Crystal & Space group & Theory & V/N [Å³ per atom] \\
\hline
MnRhTeO6 & P-31c, trigonal & r2SCAN+U & 11.3 \\
Sm3NiAlS7 & P6_3, hexagonal & r2SCAN meta-GGA & 21.2 \\
Sr3ZrF10 & Cmcm, orthorhombic & r2SCAN meta-GGA & 13.8 \\
hexagonal V2N & - & r2SCAN meta-GGA & 10.3 \\
Ag4TiSe4 & I-42m & r2SCAN+rVV10 & 24.3 \\
Suzuki-type Li6MgBr8 & Fm-3m & r2SCAN meta-GGA & 22.1 \\
GaAl2N3 & Cm, monoclinic & r2SCAN meta-GGA & 10.7 \\
MgZrN2 & R-3m, rhombohedral & r2SCAN meta-GGA & 11.5 \\